First-principles data

Calculations on intermetallic Li2RuIn (F-43m) with DFT (r2SCAN) yield a V/N of 15.4 Å^3/atom.